We ran LAK on r2SCAN geometries on an O atom (of a hydroxyl; neighbours Zn at 2.00 Å (which has 5 O), Zn at 2.03 Å (4 O); H at 0.974 Å; 0.97 Å from the defect) at interstitial H (charge -1; as a hydroxyl; nearest metals Zn at 2.4 Å, Zn at 2.4 Å, Zn at 2.7 Å, Zn at 2.9 Å and Ga at 3.3 Å) in gallium zinc oxide (amorphous, 1 Ga per 2 Zn) (remark: such values missed their lab check; a learned potential made the glass; metals trap two of the electrons, and in HSE06 such forms are almost never as stable as charge +1; includes a lasting rearrangement of the glass) and found that its quadrupole coupling C_Q of ¹⁷O is 6.91 MHz and its field-gradient asymmetry η is 0.74.
When a loss peak (mostly the Ge-H stretch of GeH bonded to Ge and two Si) in the infrared difference spectrum (after less before, reacting groups only, field normal to the surface, 20 cm-1 line width) of the step Br* + H* → HBr(g) (at two bonded surface atoms (Ge-Br and Ge-H)) on otherwise hydrogen-covered silicon (110) face (1.3 nm² cell) is calculated with r2SCAN+rVV10 (remark: the product may have lower forms), the harmonic wavenumber is 2075 cm-1.
When the reaction O-H* + In(acac)3 → O-In(acac)2* + Hacac (first ligand exchange) on hydroxylated α-Al2O3(0001), with 15.3 bridging OH per nm² (1.37 nm² cell) is calculated with rev-vdW-DF2//r2SCAN+rVV10 (remark: r2SCAN+rVV10 missed its lab check on barriers; a higher saddle may lie on the way; crowded by its periodic images), the activation barrier (from the adsorbed state) is 1.27 eV, the transition-state energy (relative to the separated reactants) is -0.45 eV and the reverse barrier (from the adsorbed products) is 0.31 eV.
When an O atom (bonded to 3 Ga at 1.88 to 1.92 Å) in indium gallium oxide (amorphous, 1 In per 2 Ga) (defect-free, quenched sample 4) is calculated with LAK on r2SCAN geometries (remark: such values missed their lab check; a learned potential made the glass), the quadrupole coupling C_Q of ¹⁷O is 4.76 MHz.
When a Rh-on-Ti substitution in tetragonal SrTiO3 [I4/mcm, tetragonal] (net spin 2 μB at charge +1 and 1 μB at charge 0) is calculated with HISS (remark: depends on the cell's size; may include a distortion of the host itself; such values missed their lab check), the vertical emission energy if radiative (electron capture at charge +1) is 1.95 eV, the vertical photoionization energy (electron release from charge 0) is 3.88 eV, the vertical emission energy if radiative (hole capture at charge 0) is 0.17 eV and the vertical photoionization energy (hole release from charge +1) is 2.11 eV.
We ran PBEsol on r2SCAN geometries on Co interstitial in a-Ta2O5 (mean over cells' lowest sites) (remark: not checked against measurements; a learned potential made the glass; charge or spin leaves the guest in some cells; an electronic state is unsure; this method may prefer other sites) and found that its transition level above valence band (+1/0) is 2.82 eV.
We ran r2SCAN-D4/SMD//B3LYP-D4 on the aqueous oxidation of the Ge-Ge bond of Ge(GeH3)2(OH)-GeH3 (a cluster model of germanium) by H2O2 with HF (3 further explicit waters, etchant at 1 mol/L, its parts already together, multistep oxidation) (remark: this method missed its lab check; ωB97M-V's barriers for Ge and SiGe are far above those from measured etch rates) and found that its Gibbs energy barrier at 25 °C (largest rise from the reactants or any minimum reached first) is 98.8 kJ/mol and its log10 of the Eyring rate per bond in s⁻¹ (25 °C, 1 mol/L of preassociated etchant) is -4.5.
When a Na-on-Os substitution in OsAl [Pm-3m, cubic] (rich limits set by the pure elements or spontaneous vacancies, ignoring other compounds) is calculated with PBEsol on r2SCAN geometries (remark: not checked against measurements), the solution energy (Os-rich, Na from bulk Na) is 2.28 eV and the solution energy (Al-rich, Na from bulk Na) is 1.58 eV.
We ran DFT-r2SCAN on the V_N–Br complex in TaN [P-62m, hexagonal] (Br next to 5 Ta and 6 N) and found that its Bader charge of Br is -0.85 e and its Bader volume of Br is 16.2 Å³.
We ran DFT-HSE06 on Mg on Si's site next to O on C's site in 4H-SiC [P63mc] (4H polytype, charge +1, spin 1/2, on the hexagonal site of C and the quasi-cubic site of Si, about C1 symmetry, nucleus: Si with 4 C at 1.86 to 1.90 Å, 1.86 Å from the atom with the most spin) (remark: the isotropic part lacks core polarization) and found that its isotropic ²⁹Si hyperfine coupling a is 26.6 MHz and its axial ²⁹Si hyperfine coupling b (A∥ = a + 2b) is -0.89 MHz.
We ran r2SCAN+rVV10 on a trivalent silicon defect bonded to three oxygen atoms near the SiO2/Si(111) interface in model 2 (1.2 Å into the amorphous SiO2 from interface 1, total charge 0, reaction: Si• + H2 → Si-H + H) (remark: one path at one site in one model; the same calculation in HSE06 missed its lab check) and found that its forward barrier is 0.42 eV, its reverse barrier is 0.09 eV and its reaction energy (final less initial state) is 0.32 eV.
When an O atom (bonded to 1 In, 1 Ga and 1 Zn; 2.97 Å from the defect) at an O vacancy with one H 2.8 Å away (charge -1; as H on metal; the missing O was bonded to 2 Ga and 2 Zn; the metals nearest to the vacant site are Ga at 1.5 Å, Ga at 1.6 Å, Zn at 2.5 Å, Zn at 2.8 Å and Ga at 3.6 Å) in a-InGaZnO4 (low density, 5.24 g/cc) is calculated with DFT-r2SCAN (remark: such values missed their lab check; a learned potential made the glass; metals trap two of the electrons, and in HSE06 such forms are almost never as stable as charge +1), the quadrupole coupling C_Q of ¹⁷O is 4.51 MHz and the field-gradient asymmetry η is 0.35.